First-principles data

Task: estimate the r2SCAN meta-GGA result for AlB2-type titanium diboride (partner: Co(0001)).
Answer: W$_{adh}$ with Co(0001) (DFT, r²SCAN) 3.87 J/m^2, wetting ratio W$_{ad}$/2γ with Co(0001) (r²SCAN) 0.88 and interfacial energy with Co(0001) (r2SCAN) 1.56 J/m^2